DFT results

With GGA-PBE, we obtain for Ga substituting for Si in CoNi3Si8 [Pm-3m] (1 in 16) (remark: doubtful) a substitutional energy of 0.0 eV. With GGA-PBE, we obtain for a Pt atom occupying an Ir lattice site in cubic Laves phase CaIr$_{2}$ (1-in-16 replacement) (remark: doubtful: it includes the strain energy of another functional's geometry) a substitutional energy of -0.8 eV. With r²SCAN, we obtain for a Bi atom occupying a Ti lattice site in monoclinic Ba$_{3}$TaTi$_{2}$O$_{9}$ [No. 10] (1-in-4 replacement) (remark: doubtful: it includes the strain energy of another functional's geometry) a substitutional energy of 6.5 eV. Calculations on a Mo atom occupying a Ti lattice site (site 1 of 3) in rhombohedral Ti$_{3}$HfCN$_{3}$ [No. 160] (+4.5% (0001) epitaxial strain, dopant fraction 1/12) with r²SCAN (remark: doubtful: it includes the strain energy of another functional's geometry) yield a substitutional energy of 2.8 eV. Calculations on a C atom occupying a N lattice site in rhombohedral strontium nitride bromide [No. 166] (1-in-7 replacement) with GGA-PBE yield a substitutional energy of 3.5 eV. With GGA-PBEsol, we obtain for a N atom occupying an O lattice site (site 1 of 2) in tetragonal Cs$_{3}$TaO$_{8}$ [No. 121] (1-in-16 replacement) a substitutional energy of 2.6 eV. With r²SCAN, we obtain for a Ga atom occupying a Si lattice site in trigonal SrAl$_{2}$Si$_{2}$ [No. 164] (1-in-12 replacement) (remark: doubtful: it includes the strain energy of another functional's geometry) a substitutional energy of 0.4 eV. Calculations on Si substituting for P (next to 3 Ga and 1 In) in InGaPAs [Cm] (1 in 8) with r²SCAN (remark: doubtful: it includes the strain energy of another functional's geometry) yield a substitutional energy of 1.5 eV. With r²SCAN, we obtain for a Nb atom occupying a Zr lattice site in t-zirconia (1-in-8 replacement) a substitutional energy of 3.3 eV. With vdW-DF-C09, we obtain for an O atom occupying a N lattice site in trigonal TiMoN$_{2}$ [No. 164] (1-in-18 replacement) (remark: doubtful: it includes the strain energy of another functional's geometry) a substitutional energy of -1.5 eV. Calculations on a Cd atom occupying an Al lattice site in CsCl-type IrAl (1-in-16 replacement) with SCAN (remark: doubtful: it includes the strain energy of another functional's geometry) yield a substitutional energy of 3.2 eV. With MACE-MPA-0+D3(BJ) (machine-learned potential), we obtain for a Ge atom occupying a P lattice site (next to 1 Al and 3 Ga) in trigonal Ga$_{2}$AlP$_{2}$Sb [No. 156] (1-in-8 replacement) a substitutional energy of 1.1 eV.